Q: What does DFT (LDA) give for Sr2CaMgF8 (space group I4/mmm) (remark: doubtful: the cell and its end members may not have kept one structure)?
A: The energy of mixing from SrCaF4 and SrMgF4 in the P4/mmm structure is 2.778 meV/atom.